Simulation summary

Task: estimate the HSE06 hybrid DFT result for Li2ZnBr3Cl (Cm) (remark: doubtful: it includes the strain energy of another functional's geometry).
Answer: energy of mixing from Li2ZnBr4 and Li2ZnCl4 in the P-42m structure 1.513 meV/atom